{"compound": "Na2TaNbO6 (sodium tantalum niobium oxide)", "space_group": "P4/mmm", "system": "sheared by +3.38% between the [001] and [100] axes", "method": "PBEsol", "energy relative to the unstrained cell [meV/atom]": 3.412, "shear stress [GPa]": 2.634}